Calculations on a Cu substitutional on Fe (site 1 of 3) in GaFe [R-3m] (1 out of 13) with r2SCAN+rVV10 yield a density of states within about 0.4 eV of the Fermi level of 0.433 states/eV per atom, a spin polarisation near the Fermi level of -57.62 %, a net spin moment of the cell of 27.78 μB and a largest spin moment on one atom of 2.643 μB.
Calculations on Sc2YN [R-3m] with HSE12s yield a density of states within about 0.4 eV of the Fermi level of 0.865 states/eV per atom.
With HSEsol, we obtain for a neutral Al vacancy defect in AlCo2Mn [P4/mmm] (32-atom simulation cell) a density of states within about 0.4 eV of the Fermi level of 0.411 states/eV per atom, a spin polarisation near the Fermi level of -27.61 %, a net spin moment of the cell of 48.8 μB and a largest spin moment on one atom of 3.639 μB.
With DFT-LDA, we obtain for a Pt substitutional on Ir in ZnRh2Ir [I4/mmm] (1 out of 8) a density of states within about 0.4 eV of the Fermi level of 0.830 states/eV per atom.
With mTASK, we obtain for Nb3Hf5CN7 [Pm] a density of states within about 0.4 eV of the Fermi level of 0.342 states/eV per atom.
With GGA-PBEsol, we obtain for a neutral O vacancy (next to 4 Ni and 2 Zn) in Ni4ZnO5 [C2/m] (30-atom cell) (remark: not the ground state; doubtful: the moment doesn't fit the electron count, so bands are partly filled on this k-mesh) a density of states within about 0.4 eV of the Fermi level of 0.555 states/eV per atom, a spin polarisation near the Fermi level of 1.93 %, a net spin moment of the cell of 11.66 μB and a largest spin moment on one atom of 1.463 μB.
Calculations on a neutral Te-on-Sn antisite (site 1 of 3) in Sn3AuTe4 [R3m] (32-atom simulation cell) with HSE yield a density of states within about 0.4 eV of the Fermi level of 0.272 states/eV per atom.
Calculations on a Sn substitutional on Ga in GaRu4Ti5 [P4/mmm] (1 out of 4) with HSE12s yield a density of states within about 0.4 eV of the Fermi level of 0.382 states/eV per atom.
With mBEEF, we obtain for a Ni substitutional on Nb (12-fold site) in Nb2B3 [Cmcm] (12.5% Ni doping) a density of states within about 0.4 eV of the Fermi level of 0.282 states/eV per atom.
With r2SCAN+SOC, we obtain for CuZn15Zr16 [Fm-3m] a density of states within about 0.4 eV of the Fermi level of 0.540 states/eV per atom.
With vdW-DF2, we obtain for a neutral V vacancy in V2MoRu [P4/mmm] (32-atom cell) a density of states within about 0.4 eV of the Fermi level of 0.737 states/eV per atom.
Calculations on Au5Sb3 [Pmm2] with GGA-PBEsol (remark: doubtful) yield a density of states within about 0.4 eV of the Fermi level of 0.350 states/eV per atom.
With r²SCAN, we obtain for a neutral Zr vacancy defect (site 4 of 4) in Ga4Zr8CN3 [P-3m1] (48-atom simulation cell) a density of states within about 0.4 eV of the Fermi level of 0.346 states/eV per atom.
With r²SCAN, we obtain for Ta6Ru7 [R-3m] a density of states within about 0.4 eV of the Fermi level of 1.100 states/eV per atom.
With HSE, we obtain for PtPdMg4H8 [Cmmm] a density of states within about 0.4 eV of the Fermi level of 0.073 states/eV per atom.
With TM, we obtain for an I substitutional on Se (site 2 of 2) in GaY8Se4S3 [R-3m] (25% I doping) a density of states within about 0.4 eV of the Fermi level of 0.358 states/eV per atom.
With mBEEF, we obtain for a Ga substitutional on B (site 1 of 3) in YB4 [P4/mbm] (1 out of 32) a density of states within about 0.4 eV of the Fermi level of 0.120 states/eV per atom.
With r2SCAN+SOC, we obtain for a neutral Ir-on-Ag antisite in AgIrRu6 [P4/mmm] (32-atom simulation cell) a density of states within about 0.4 eV of the Fermi level of 1.084 states/eV per atom.
Calculations on a neutral Te interstitial in Ni2Y5Te [Fmmm] (32-atom simulation cell) with GGA-PBEsol (remark: doubtful: it relaxed to a cell whose proportions differ from the given one's by over 8%) yield a density of states within about 0.4 eV of the Fermi level of 0.957 states/eV per atom.
Calculations on ReU3O12 [Im-3m] with r²SCAN (remark: doubtful) yield a density of states within about 0.4 eV of the Fermi level of 0.365 states/eV per atom and a spin polarisation near the Fermi level of 71.74 %.
Calculations on a Ta substitutional on In in beta-W-type InNb3 (1 out of 8) with HSE yield a density of states within about 0.4 eV of the Fermi level of 0.913 states/eV per atom.
With MS1, we obtain for Ga2Pt2FeMnTi2 [P-4m2] a density of states within about 0.4 eV of the Fermi level of 0.685 states/eV per atom, a spin polarisation near the Fermi level of -20.91 % and a largest spin moment on one atom of 3.438 μB.
With mBEEF, we obtain for a neutral Ta-on-vanadium antisite (site 1 of 2) in V2TaTiO6 [R3] (40-atom simulation cell) (remark: doubtful) a density of states within about 0.4 eV of the Fermi level of 0.273 states/eV per atom, a spin polarisation near the Fermi level of -49.75 %, a net spin moment of the cell of 14 μB and a largest spin moment on one atom of 2.400 μB.
With r2SCAN+rVV10+SOC, we obtain for an In substitutional on Sn in Sn3Zr5C [P63/mcm] (1 out of 12) a density of states within about 0.4 eV of the Fermi level of 0.535 states/eV per atom.
With r2SCAN+SOC, we obtain for a neutral N vacancy defect (6-fold site) in Ta3TiMg3N8 [R-3m] (30-atom simulation cell) a density of states within about 0.4 eV of the Fermi level of 0.196 states/eV per atom.
Calculations on SnAl4Pt3La2 [P-4m2] with r²SCAN yield a density of states within about 0.4 eV of the Fermi level of 0.553 states/eV per atom.
Calculations on PtPd2Au [C2/m] with GGA-PBEsol yield a density of states within about 0.4 eV of the Fermi level of 1.273 states/eV per atom.
With GGA-PBEsol, we obtain for Rh3Pt [Pm-3m] a density of states within about 0.4 eV of the Fermi level of 1.478 states/eV per atom.
With HSE12s, we obtain for AuPd7 [Fm-3m] a density of states within about 0.4 eV of the Fermi level of 1.151 states/eV per atom.
Calculations on a W substitutional on Nb in Mo2NbHfN4 [P3m1] (1 out of 4) with HSE yield a density of states within about 0.4 eV of the Fermi level of 0.366 states/eV per atom.
Calculations on a Zn substitutional on Pd (site 2 of 4) in Pd9Hf2Mg [P4/mmm] (1 out of 18) with GGA-PBEsol yield a density of states within about 0.4 eV of the Fermi level of 0.314 states/eV per atom.
With r2SCAN+SOC, we obtain for a neutral P-on-Sn antisite in SnPd4BaP2 [P4/mmm] (32-atom simulation cell) a density of states within about 0.4 eV of the Fermi level of 0.547 states/eV per atom.